r²SCAN gives the (110) surface of EuCrO4 (space group I41/amd) (10.3 Å film) a surface energy per unit area of 0.62 J m-2. r²SCAN gives the (112̄0) surface plane of InGaAlAs₃ (space group P3m1, #156) (film 6.2 angstroms in thickness) a surface energy per unit area of 0.71 J m-2. PBEsol gives the (100) surface of WMoIrAg (space group Pmma) (8.9 Å film) a surface energy per unit area of 2.35 J m-2. WC gives the (100) surface of CdZn2O3 (space group I-4m2) (6.6 Å film) (remark: doubtful: it includes the strain energy of another functional's geometry) a surface energy per unit area of 1.13 J m-2.